Computed values

| compound | symmetry | method | average volume per atom [Å^3/atom] |
|---|---|---|---|
| Sr3FeNb2O9 | P-1 | r2SCAN+U | 13.1 |
| orthorhombic Sr2Si2O5(OH)2·H2O | Fdd2, No. 43 | r²SCAN | 11.4 |